uncovered Cu(111) compared with a SiOCH surrogate, methylated amorphous SiO₂ carrying 2.8 Si-bound CH₃ and 1.4 OH per nm², initial uptake of bis(ethylcyclopentadienyl)ruthenium after the inhibitor methanesulfonic acid (100 Pa; a layer with a one-molecule gap in each cell wherever it stays, which leaves SiOCH with none), precursor at 10 Pa
functional: transition-state theory on optB88-vdW//r2SCAN+rVV10 (no better than guessing on published processes)
remark: r2SCAN+rVV10 missed its lab check on sticking probabilities; first steps on ideal surfaces, not a film's selectivity; one patch of a glass that a learned potential made; the limits are for a further step that takes 1 s or no time; the slab may have a lower form; this approach missed its lab check on selectivity; uptake on Cu(111) is rough; uptake on SiOCH may be too high
minimum log10 ratio of the uptake rate on Cu(111) to that on SiOCH at 150 °C: 0.3
upper limit of the log10 uptake-rate ratio Cu(111)/SiOCH at 150 °C: 4.0